Calculated properties

Formula & Space group & Theory & Result \\
\hline
trigonal Al3TaTi2 & P-3m1, No. 164 & DFT-PBEsol & lowest optical phonon at the zone centre (negative if imaginary) 109.9 cm⁻¹; resistivity from phonons at 300 K (in the basal plane) 42.04 μΩ cm; resistivity from phonons at 300 K (along c) 32.78 μΩ cm; electron-phonon coupling constant λ 0.412; electrons' mean free path at 300 K 4.204 nm \\
tetragonal Zn4SSe2Te & P-4m2, No. 115 & DFT-r2SCAN & lowest optical phonon at the zone centre (negative if imaginary) 53.78 cm⁻¹; mean lattice thermal conductivity at 300 K 11.23 W/(m K); lattice thermal conductivity across the c axis at 300 K 12.47 W/(m K); lattice thermal conductivity along the c axis at 300 K 8.753 W/(m K); mean lattice thermal conductivity at 300 K with a single isotope of each element 11.69 W/(m K) \\